First-principles data

According to EAM (force field), cubic Co4MoTi (F-43m) has a bulk modulus K of 166 GPa.
According to LDA, rhombohedral NbTaLi2O6 (R-3) has a formation energy of -3.00 eV atom⁻¹.
At the SevenNet-l3i5 (machine-learned potential) level, BaSnZr2O6 (Pmm2) shows a lowest optical phonon frequency at Γ (imaginary shown as negative) of 32.63 cm^-1.
According to LDA, monoclinic MgSiO3 (C2/m) (-1% (001) biaxial strain) has an electron effective mass m* of 0.39 m_e.